Computed values

At the HSE06 hybrid DFT level, ScGaAl2N4 (space group P-42m) shows a calculated minimum vertical band gap of 4.697 eV. At the HSE06 hybrid DFT level, KAlS2 (space group No. 166) shows a calculated minimum vertical band gap of 4.149 eV, a hole conductivity effective mass (directional harmonic mean) of 0.699 m0, a G_H of 35.83 GPa, a Young's modulus E in the Hill approximation of 89.82 GPa, an elastic constant C11 of 115.0 GPa and an elastic constant C12 of 44.37 GPa. According to r2SCAN meta-GGA, Mg2Zn3S3Te2 (space group No. 160) (uniaxial [1-100] strain of +1%) has a calculated minimum vertical band gap of 1.079 eV. According to DSH, antimony sulfoiodide (space group No. 12) has a calculated minimum vertical band gap of 2.315 eV. Measurements on SbSI (phase not stated) find a smallest direct gap of 2.03 eV (thermoabsorption). At the HSE06 hybrid DFT level, BeCdSnSiP4 (space group No. 82) shows a calculated minimum vertical band gap of 2.114 eV. According to evGW0@r²SCAN, Cs2H2FBr3 (space group No. 42) (cell parameters taken from Cs2H2FCl3) has a calculated minimum vertical band gap of 7.011 eV. According to HSE06 hybrid DFT, Al3P2As (space group No. 21) (under 3 GPa pressure) has a calculated minimum vertical band gap of 2.123 eV. According to DFT-LDA, Cu2GaScS4 (space group No. 121) (cell parameters taken from Cu2GaAlS4) has a calculated minimum vertical band gap of 1.204 eV.